Relaxed structures from a DFT study of Si substituting for Al at the (112)[1-10] symmetric tilt grain boundary in θ-CuAl2

They can include metastable forms and reference structures, such as a clean host or a free molecule. Learned potentials proposed many of the starting structures, and made any amorphous part.

A slab (91 Al, 46 Cu and 1 Si atoms), relaxed in r2SCAN with the first 26 atoms held:
138
Lattice="8.4873 4.8752 0 0 9.7504 0 0 0 36.73" pbc="T T F"
Al 4.653 9.861 16.33
Cu 5.326 12.283 16.344
Cu 1.134 2.365 16.442
Cu 1.128 7.278 16.404
Cu 5.34 7.372 16.353
Al 7.498 8.501 16.944
Al 7.402 13.268 17.236
Al 3.289 3.054 17.622
Al 3.202 7.982 17.62
Al 0.022 5.878 18.091
Al 8.321 5.877 18.073
Cu 2.542 5.522 18.235
Cu 2.274 10.495 18.33
Al 5.314 6.227 18.544
Cu 5.461 8.673 18.502
Al 5.428 11.358 18.605
Al 1.071 3.484 19.176
Al 1.094 8.432 19.334
Cu 7.394 7.242 19.864
Cu 7.496 12.094 19.878
Cu 3.29 2.313 19.969
Cu 3.291 7.186 19.957
Al 6.75 4.679 20.083
Al 3.899 9.619 20.14
Al 6.899 9.654 20.135
Al 3.986 4.658 20.159
Al 3.208 8.316 6.539
Al 3.202 3.481 6.976
Cu 3.2 6.044 7.181
Al 7.558 6.231 7.543
Al 7.325 11.102 7.539
Al 1.13 4.963 7.659
Al 5.261 4.969 7.692
Cu 1.135 7.436 7.791
Cu 5.272 7.444 7.806
Cu 1.139 2.539 7.919
Cu 5.266 12.294 7.931
Al 1.754 9.945 7.955
Al 4.644 9.949 7.976
Al 7.393 8.648 8.604
Al 7.492 13.519 8.595
Al 3.206 7.399 9.347
Al 3.206 2.4 9.47
Cu 1.096 3.79 10.004
Cu 5.313 3.796 10.025
Al 0.335 6.222 10.021
Al 6.065 6.239 10.046
Cu 1.069 8.617 10.008
Cu 5.328 8.627 10.041
Al 0.318 1.348 10.062
Al 6.086 11.11 10.081
Al 3.203 5.059 10.678
Al 3.196 9.833 10.71
Al 7.443 8.58 11.436
Al 7.439 13.454 11.435
Al 1.84 2.514 12.096
Cu 1.078 4.948 12.101
Cu 5.317 4.963 12.131
Al 1.844 7.39 12.086
Al 4.542 7.406 12.113
Cu 1.066 9.822 12.105
Cu 5.325 9.842 12.147
Al 4.559 12.285 12.12
Al 7.441 6.228 12.747
Al 7.442 11.1 12.753
Al 3.197 4.882 13.524
Al 3.193 9.728 13.517
Al 0.258 3.646 14.148
Cu 1.067 1.268 14.181
Al 6.098 3.706 14.208
Cu 1.062 6.146 14.174
Cu 5.326 6.173 14.214
Al 0.273 8.527 14.163
Al 6.088 8.588 14.228
Cu 5.317 11.037 14.231
Al 3.189 2.525 14.851
Al 3.194 7.408 14.864
Al 7.443 5.95 15.543
Al 7.455 10.951 15.558
Al 1.782 4.773 16.069
Al 1.818 9.681 16.084
Al 4.6 4.946 16.24
Al 1.145 1.103 20.707
Al 1.179 5.891 20.698
Al 5.38 7.3 21.389
Al 5.402 12.114 21.38
Cu 7.509 6.039 22.043
Al 2.465 3.534 22.112
Cu 3.28 6.023 22.121
Al 2.494 8.419 22.145
Al 8.292 8.424 22.094
Cu 7.541 10.919 22.111
Al 8.313 13.321 22.07
Cu 3.272 10.892 22.158
Al 5.4 4.732 22.715
Al 5.397 9.603 22.796
Al 1.145 1.194 23.536
Al 1.151 6.102 23.551
Cu 7.527 4.825 24.125
Al 4.027 2.381 24.23
Cu 3.248 4.811 24.173
Al 4.01 7.263 24.241
Al 6.745 7.256 24.185
Cu 3.283 9.684 24.241
Cu 7.507 9.689 24.19
Al 6.747 12.128 24.159
Al 1.128 3.556 24.778
Al 1.178 8.444 24.875
Al 5.373 4.868 25.459
Al 5.387 9.777 25.655
Al 8.356 6.088 26.225
Cu 7.564 13.31 26.188
Cu 3.272 3.623 26.284
Al 2.474 6.065 26.298
Cu 7.442 8.482 26.31
Al 8.228 10.918 26.319
Cu 3.251 8.504 26.383
Al 2.577 10.955 26.354
Al 5.334 7.21 26.913
Al 5.367 12.165 26.937
Al 1.123 3.523 27.44
Al 1.028 8.575 27.748
Al 6.502 4.907 27.828
Al 3.497 4.783 28.54
Cu 3.297 7.217 28.529
Cu 7.373 7.158 28.507
Cu 7.442 12.215 28.561
Cu 3.23 2.389 28.662
Al 7.4 9.616 28.651
Al 3.275 9.663 28.696
Al 1.143 6.108 28.879
Al 1.023 1.229 29.17
Cu 5.33 8.537 29.267
Al 5.359 11.036 29.532
Cu 5.399 3.672 29.602
Si 1.235 3.734 29.934
Al 5.351 6.195 29.871
Al 7.61 4.608 30.232

A slab (91 Al, 46 Cu and 1 Si atoms), relaxed in r2SCAN with the first 26 atoms held:
138
Lattice="8.4873 4.8752 0 0 9.7504 0 0 0 36.73" pbc="T T F"
Al 4.653 9.861 16.33
Cu 5.326 12.283 16.344
Cu 1.134 2.365 16.442
Cu 1.128 7.278 16.404
Cu 5.34 7.372 16.353
Al 7.498 8.501 16.944
Al 7.402 13.268 17.236
Al 3.289 3.054 17.622
Al 3.202 7.982 17.62
Al 0.022 5.878 18.091
Al 8.321 5.877 18.073
Cu 2.542 5.522 18.235
Cu 2.274 10.495 18.33
Al 5.314 6.227 18.544
Cu 5.461 8.673 18.502
Al 5.428 11.358 18.605
Al 1.071 3.484 19.176
Al 1.094 8.432 19.334
Cu 7.394 7.242 19.864
Cu 7.496 12.094 19.878
Cu 3.29 2.313 19.969
Cu 3.291 7.186 19.957
Al 6.75 4.679 20.083
Al 3.899 9.619 20.14
Al 6.899 9.654 20.135
Al 3.986 4.658 20.159
Al 3.208 8.314 6.54
Al 3.202 3.479 6.978
Cu 3.2 6.042 7.18
Al 7.557 6.229 7.546
Al 7.325 11.101 7.54
Al 1.13 4.961 7.659
Al 5.26 4.968 7.694
Cu 1.135 7.435 7.792
Cu 5.272 7.442 7.807
Cu 1.139 2.537 7.921
Cu 5.266 12.293 7.932
Al 1.754 9.944 7.956
Al 4.642 9.948 7.978
Al 7.393 8.648 8.604
Al 7.492 13.517 8.596
Al 3.206 7.394 9.348
Al 3.206 2.398 9.472
Cu 1.095 3.788 10.005
Cu 5.313 3.795 10.026
Al 0.335 6.22 10.022
Al 6.066 6.237 10.047
Cu 1.069 8.614 10.01
Cu 5.328 8.625 10.041
Al 0.318 1.346 10.064
Al 6.086 11.108 10.081
Al 3.203 5.056 10.681
Al 3.196 9.831 10.711
Al 7.442 8.579 11.437
Al 7.439 13.452 11.436
Al 1.84 2.513 12.097
Cu 1.077 4.946 12.102
Cu 5.318 4.962 12.132
Al 1.843 7.389 12.087
Al 4.542 7.405 12.113
Cu 1.066 9.82 12.106
Cu 5.324 9.84 12.148
Al 4.56 12.283 12.121
Al 7.442 6.227 12.746
Al 7.442 11.099 12.754
Al 3.197 4.881 13.525
Al 3.193 9.727 13.518
Al 0.259 3.645 14.149
Cu 1.067 1.268 14.181
Al 6.098 3.705 14.21
Cu 1.061 6.145 14.174
Cu 5.325 6.172 14.214
Al 0.273 8.526 14.165
Al 6.09 8.586 14.227
Cu 5.317 11.037 14.232
Al 3.189 2.525 14.851
Al 3.193 7.406 14.864
Al 7.443 5.952 15.543
Al 7.454 10.951 15.56
Al 1.781 4.774 16.07
Al 1.818 9.681 16.084
Al 4.6 4.946 16.241
Al 1.141 1.106 20.708
Al 1.181 5.896 20.702
Al 5.381 7.299 21.398
Al 5.401 12.12 21.383
Cu 7.509 6.037 22.05
Al 2.469 3.538 22.124
Cu 3.28 6.02 22.129
Al 2.49 8.417 22.139
Al 8.295 8.425 22.098
Cu 3.267 10.898 22.149
Cu 7.543 10.925 22.105
Al 8.309 13.324 22.076
Al 5.401 4.734 22.726
Al 5.4 9.614 22.786
Al 1.144 1.214 23.548
Al 1.152 6.108 23.558
Cu 7.527 4.83 24.143
Al 4.034 2.385 24.227
Cu 3.252 4.815 24.194
Al 4.014 7.269 24.245
Al 6.755 7.267 24.19
Cu 3.269 9.686 24.217
Cu 7.524 9.693 24.181
Al 6.748 12.129 24.173
Al 1.135 3.567 24.834
Al 1.168 8.451 24.899
Al 5.374 4.901 25.479
Al 5.391 9.774 25.6
Al 8.343 6.107 26.25
Cu 7.542 13.326 26.218
Cu 3.296 3.63 26.311
Al 2.493 6.087 26.321
Cu 7.449 8.506 26.322
Al 8.259 10.941 26.305
Al 2.552 10.974 26.317
Cu 3.262 8.523 26.366
Al 5.35 7.261 26.967
Al 5.367 12.108 26.962
Al 1.136 3.567 27.51
Al 1.047 8.568 27.777
Al 6.466 4.935 27.852
Cu 3.272 2.408 28.647
Al 3.5 4.817 28.577
Cu 7.401 7.21 28.566
Cu 3.31 7.266 28.554
Al 3.363 9.713 28.616
Al 7.372 9.687 28.63
Cu 7.426 12.243 28.562
Al 1.143 6.121 28.93
Al 1.074 1.237 29.106
Cu 5.351 8.613 29.378
Si 5.371 11.071 29.472
Cu 5.4 3.651 29.657
Al 5.359 6.24 29.907
Al 1.203 3.709 30.167
Al 7.629 4.677 30.216

A slab (91 Al, 46 Cu and 1 Si atoms), relaxed in r2SCAN with the first 26 atoms held:
138
Lattice="8.4873 4.8752 0 0 9.7504 0 0 0 36.73" pbc="T T F"
Al 4.653 9.861 16.33
Cu 5.326 12.283 16.344
Cu 1.134 2.365 16.442
Cu 1.128 7.278 16.404
Cu 5.34 7.372 16.353
Al 7.498 8.501 16.944
Al 7.402 13.268 17.236
Al 3.289 3.054 17.622
Al 3.202 7.982 17.62
Al 0.022 5.878 18.091
Al 8.321 5.877 18.073
Cu 2.542 5.522 18.235
Cu 2.274 10.495 18.33
Al 5.314 6.227 18.544
Cu 5.461 8.673 18.502
Al 5.428 11.358 18.605
Al 1.071 3.484 19.176
Al 1.094 8.432 19.334
Cu 7.394 7.242 19.864
Cu 7.496 12.094 19.878
Cu 3.29 2.313 19.969
Cu 3.291 7.186 19.957
Al 6.75 4.679 20.083
Al 3.899 9.619 20.14
Al 6.899 9.654 20.135
Al 3.986 4.658 20.159
Al 3.207 8.316 6.544
Al 3.202 3.481 6.974
Cu 3.2 6.043 7.18
Al 7.557 6.231 7.543
Al 7.324 11.103 7.537
Al 1.129 4.963 7.656
Al 5.261 4.968 7.69
Cu 1.135 7.436 7.79
Cu 5.271 7.444 7.805
Cu 1.139 2.539 7.918
Cu 5.266 12.295 7.929
Al 1.75 9.946 7.954
Al 4.642 9.951 7.976
Al 7.392 8.649 8.603
Al 7.493 13.519 8.594
Al 3.205 7.395 9.35
Al 3.207 2.401 9.469
Cu 1.096 3.79 10.002
Cu 5.315 3.796 10.023
Al 0.335 6.221 10.02
Al 6.066 6.239 10.044
Cu 1.069 8.616 10.008
Cu 5.327 8.628 10.039
Al 0.317 1.348 10.062
Al 6.086 11.11 10.08
Al 3.203 5.056 10.68
Al 3.196 9.834 10.71
Al 7.442 8.581 11.435
Al 7.44 13.452 11.435
Al 1.84 2.514 12.095
Cu 1.078 4.947 12.1
Cu 5.32 4.963 12.13
Al 1.844 7.39 12.086
Al 4.544 7.406 12.112
Cu 1.066 9.822 12.105
Cu 5.323 9.842 12.146
Al 4.56 12.285 12.119
Al 7.441 6.229 12.746
Al 7.442 11.098 12.754
Al 3.198 4.882 13.523
Al 3.192 9.728 13.518
Al 0.256 3.647 14.148
Cu 1.066 1.269 14.181
Al 6.098 3.705 14.209
Cu 1.061 6.145 14.174
Cu 5.325 6.173 14.212
Al 0.272 8.527 14.162
Al 6.087 8.588 14.226
Cu 5.315 11.037 14.231
Al 3.188 2.527 14.851
Al 3.194 7.407 14.862
Al 7.442 5.948 15.543
Al 7.453 10.948 15.558
Al 1.778 4.774 16.071
Al 1.819 9.681 16.082
Al 4.596 4.946 16.236
Al 1.142 1.103 20.707
Al 1.178 5.894 20.697
Al 5.375 7.3 21.39
Al 5.401 12.112 21.379
Cu 7.502 6.047 22.039
Al 2.462 3.536 22.132
Cu 3.276 6.015 22.128
Al 2.503 8.415 22.126
Al 8.293 8.428 22.113
Cu 3.269 10.894 22.146
Cu 7.542 10.917 22.12
Al 8.317 13.324 22.052
Al 5.388 4.729 22.72
Al 5.409 9.604 22.795
Al 1.147 1.233 23.534
Al 1.152 6.055 23.544
Cu 7.52 4.842 24.099
Al 4.005 2.385 24.224
Cu 3.245 4.802 24.201
Al 4.051 7.257 24.229
Al 6.771 7.271 24.207
Cu 3.295 9.691 24.219
Cu 7.529 9.68 24.215
Al 6.711 12.123 24.154
Al 1.17 8.436 24.727
Al 1.137 3.549 24.908
Al 5.357 4.899 25.471
Al 5.426 9.764 25.643
Cu 7.51 13.335 26.133
Al 8.351 6.088 26.217
Cu 3.239 3.611 26.324
Al 2.524 6.099 26.294
Cu 3.327 8.488 26.347
Al 2.586 10.922 26.336
Al 8.246 10.969 26.296
Cu 7.526 8.495 26.379
Al 5.401 12.148 26.933
Al 5.393 7.234 26.961
Al 1.093 8.553 27.387
Al 1.177 3.559 27.782
Al 6.502 4.916 27.831
Al 3.6 4.795 28.495
Cu 3.344 2.339 28.55
Cu 7.449 7.121 28.569
Cu 3.362 7.238 28.647
Al 7.426 9.684 28.611
Cu 7.515 12.322 28.578
Al 3.42 9.649 28.655
Al 1.189 6.109 28.779
Al 1.1 1.146 28.9
Cu 5.457 8.548 29.344
Cu 5.423 3.686 29.633
Al 5.437 11.067 29.594
Al 5.372 6.211 29.93
Si 1.313 8.479 29.901
Al 7.555 4.736 30.28

A slab (92 Al and 46 Cu atoms), relaxed in r2SCAN with the first 26 atoms held:
138
Lattice="8.4873 4.8752 0 0 9.7504 0 0 0 36.73" pbc="T T F"
Al 4.653 9.861 16.33
Cu 5.326 12.283 16.344
Cu 1.134 2.365 16.442
Cu 1.128 7.278 16.404
Cu 5.34 7.372 16.353
Al 7.498 8.501 16.944
Al 7.402 13.268 17.236
Al 3.289 3.054 17.622
Al 3.202 7.982 17.62
Al 0.022 5.878 18.091
Al 8.321 5.877 18.073
Cu 2.542 5.522 18.235
Cu 2.274 10.495 18.33
Al 5.314 6.227 18.544
Cu 5.461 8.673 18.502
Al 5.428 11.358 18.605
Al 1.071 3.484 19.176
Al 1.094 8.432 19.334
Cu 7.394 7.242 19.864
Cu 7.496 12.094 19.878
Cu 3.29 2.313 19.969
Cu 3.291 7.186 19.957
Al 6.75 4.679 20.083
Al 3.899 9.619 20.14
Al 6.899 9.654 20.135
Al 3.986 4.658 20.159
Al 3.207 8.316 6.544
Al 3.2 3.482 6.974
Cu 3.199 6.044 7.18
Al 7.556 6.231 7.544
Al 7.324 11.103 7.536
Al 1.128 4.963 7.656
Al 5.259 4.969 7.691
Cu 1.134 7.437 7.79
Cu 5.27 7.444 7.805
Cu 1.137 2.54 7.918
Cu 5.265 12.295 7.928
Al 1.749 9.946 7.954
Al 4.642 9.951 7.975
Al 7.391 8.65 8.604
Al 7.491 13.519 8.594
Al 3.204 7.396 9.349
Al 3.206 2.401 9.468
Cu 1.095 3.79 10.002
Cu 5.314 3.796 10.024
Al 0.334 6.222 10.019
Al 6.065 6.239 10.045
Cu 1.068 8.617 10.009
Cu 5.325 8.628 10.039
Al 0.316 1.348 10.062
Al 6.085 11.11 10.079
Al 3.202 5.057 10.679
Al 3.195 9.834 10.709
Al 7.441 8.581 11.435
Al 7.439 13.452 11.436
Al 1.839 2.514 12.095
Cu 1.077 4.947 12.1
Cu 5.319 4.963 12.13
Al 1.842 7.39 12.086
Al 4.543 7.406 12.112
Cu 1.065 9.822 12.105
Cu 5.322 9.842 12.145
Al 4.559 12.285 12.119
Al 7.441 6.229 12.746
Al 7.441 11.098 12.754
Al 3.197 4.883 13.523
Al 3.191 9.728 13.518
Al 0.256 3.647 14.148
Cu 1.065 1.27 14.181
Al 6.098 3.705 14.209
Cu 1.061 6.146 14.173
Cu 5.325 6.173 14.212
Al 0.272 8.527 14.163
Al 6.087 8.588 14.225
Cu 5.314 11.038 14.23
Al 3.188 2.527 14.852
Al 3.194 7.407 14.862
Al 7.442 5.949 15.543
Al 7.453 10.948 15.558
Al 1.778 4.774 16.07
Al 1.818 9.681 16.083
Al 4.596 4.947 16.237
Al 1.139 1.103 20.707
Al 1.177 5.897 20.697
Al 5.373 7.304 21.39
Al 5.402 12.116 21.38
Cu 7.499 6.05 22.039
Al 2.46 3.536 22.131
Cu 3.273 6.018 22.126
Al 2.501 8.417 22.131
Al 8.292 8.429 22.114
Cu 3.268 10.895 22.145
Cu 7.541 10.917 22.119
Al 8.317 13.326 22.054
Al 5.386 4.734 22.727
Al 5.407 9.607 22.797
Al 1.147 1.232 23.532
Al 1.151 6.07 23.545
Cu 7.519 4.846 24.095
Al 6.71 12.128 24.147
Al 4.004 2.387 24.224
Cu 3.247 4.808 24.195
Al 4.043 7.261 24.232
Al 6.765 7.27 24.211
Cu 3.294 9.692 24.221
Cu 7.527 9.685 24.215
Al 1.173 8.444 24.766
Al 1.137 3.56 24.913
Al 5.359 4.912 25.496
Al 5.418 9.761 25.649
Cu 7.51 13.338 26.122
Al 8.36 6.096 26.205
Cu 3.243 3.616 26.309
Al 2.523 6.105 26.289
Al 2.587 10.929 26.33
Al 8.252 10.976 26.29
Cu 3.32 8.485 26.355
Cu 7.519 8.497 26.37
Al 5.414 12.161 26.931
Al 5.379 7.226 27.002
Al 1.077 8.565 27.445
Al 1.183 3.548 27.791
Al 6.585 4.91 27.859
Al 3.646 4.815 28.449
Cu 3.357 2.357 28.529
Cu 7.456 7.146 28.552
Al 3.422 9.664 28.622
Al 7.419 9.685 28.597
Cu 7.523 12.296 28.575
Cu 3.353 7.247 28.727
Al 1.195 6.087 28.772
Al 1.094 1.134 28.914
Cu 5.453 8.551 29.356
Cu 5.425 3.681 29.61
Al 5.436 11.071 29.58
Al 5.425 6.197 29.922
Al 1.417 8.425 30.095
Al 7.567 4.657 30.338

A slab (91 Al, 46 Cu and 1 Si atoms), relaxed in r2SCAN with the first 26 atoms held:
138
Lattice="8.4873 4.8752 0 0 9.7504 0 0 0 36.73" pbc="T T F"
Al 4.653 9.861 16.33
Cu 5.326 12.283 16.344
Cu 1.134 2.365 16.442
Cu 1.128 7.278 16.404
Cu 5.34 7.372 16.353
Al 7.498 8.501 16.944
Al 7.402 13.268 17.236
Al 3.289 3.054 17.622
Al 3.202 7.982 17.62
Al 0.022 5.878 18.091
Al 8.321 5.877 18.073
Cu 2.542 5.522 18.235
Cu 2.274 10.495 18.33
Al 5.314 6.227 18.544
Cu 5.461 8.673 18.502
Al 5.428 11.358 18.605
Al 1.071 3.484 19.176
Al 1.094 8.432 19.334
Cu 7.394 7.242 19.864
Cu 7.496 12.094 19.878
Cu 3.29 2.313 19.969
Cu 3.291 7.186 19.957
Al 6.75 4.679 20.083
Al 3.899 9.619 20.14
Al 6.899 9.654 20.135
Al 3.986 4.658 20.159
Si 0.66 9.061 6.12
Al 3.108 8.353 6.432
Al 3.221 3.488 6.997
Cu 3.207 6.06 7.229
Al 7.722 6.078 7.258
Al 7.319 11.052 7.531
Al 5.317 4.95 7.625
Al 1.138 4.939 7.689
Cu 5.283 7.398 7.731
Cu 1.077 7.398 7.831
Cu 1.169 2.521 7.94
Al 4.681 9.901 7.948
Cu 5.286 12.273 7.923
Al 1.924 9.954 8.166
Al 7.418 8.493 8.514
Al 7.513 13.513 8.623
Al 3.202 7.429 9.324
Al 3.222 2.389 9.486
Cu 1.088 3.77 10.01
Cu 5.3 3.777 10.015
Al 0.309 6.213 10.034
Al 6.04 6.198 10.004
Cu 5.36 8.594 9.995
Al 0.274 1.313 10.053
Cu 1.067 8.593 10.086
Al 6.066 11.086 10.082
Al 3.191 5.061 10.656
Al 3.216 9.809 10.736
Al 7.441 8.549 11.411
Al 7.429 13.45 11.449
Al 1.834 2.495 12.09
Cu 1.072 4.935 12.093
Cu 5.305 4.947 12.121
Al 1.858 7.378 12.124
Al 4.575 7.385 12.096
Cu 1.069 9.819 12.137
Cu 5.332 9.812 12.14
Al 4.564 12.267 12.127
Al 7.437 6.219 12.743
Al 7.436 11.08 12.752
Al 3.193 4.871 13.519
Al 3.202 9.731 13.535
Cu 1.069 1.269 14.191
Al 0.257 3.638 14.154
Al 6.097 3.696 14.207
Cu 1.053 6.135 14.171
Cu 5.321 6.159 14.211
Al 0.27 8.52 14.179
Al 6.089 8.575 14.225
Cu 5.318 11.025 14.231
Al 3.192 2.527 14.854
Al 3.192 7.395 14.856
Al 7.439 5.964 15.538
Al 7.45 10.949 15.564
Al 1.787 4.774 16.067
Al 1.811 9.678 16.093
Al 4.607 4.944 16.247
Al 1.137 1.103 20.708
Al 1.185 5.893 20.692
Al 5.377 7.285 21.39
Al 5.403 12.143 21.384
Al 2.47 3.547 22.136
Cu 3.276 6.016 22.127
Cu 7.506 6.036 22.062
Al 2.48 8.416 22.127
Al 8.306 8.427 22.082
Cu 3.269 10.911 22.148
Cu 7.549 10.943 22.085
Al 8.306 13.336 22.084
Al 5.396 9.611 22.723
Al 5.402 4.737 22.786
Al 1.133 1.232 23.541
Al 1.164 6.112 23.541
Al 6.731 7.266 24.15
Cu 7.533 9.721 24.127
Al 4.035 2.402 24.233
Cu 3.285 4.822 24.208
Cu 7.523 4.829 24.176
Al 4.01 7.27 24.223
Cu 3.234 9.696 24.195
Al 6.77 12.153 24.192
Al 1.177 3.591 24.873
Al 1.13 8.443 24.903
Al 5.36 9.778 25.458
Al 5.406 4.909 25.622
Cu 7.536 8.473 26.168
Al 8.361 10.984 26.237
Cu 3.28 3.647 26.337
Al 2.568 6.085 26.32
Al 8.246 6.107 26.256
Cu 3.237 8.512 26.308
Al 2.488 10.991 26.272
Cu 7.498 13.386 26.315
Al 5.376 7.287 26.912
Al 5.357 12.132 26.923
Al 1.057 3.714 27.704
Al 1.134 8.444 27.769
Al 6.48 9.815 27.817
Cu 3.322 2.377 28.511
Al 7.343 4.831 28.543
Cu 3.31 7.257 28.53
Cu 7.427 7.408 28.526
Al 3.544 9.694 28.505
Cu 7.388 12.066 28.491
Al 3.335 4.805 28.64
Al 1.136 1.257 28.743
Al 1.06 6.096 29.016
Cu 5.364 3.702 29.32
Al 5.365 6.217 29.548
Cu 5.407 8.602 29.628
Al 5.361 11.115 29.871
Al 7.636 9.574 30.19
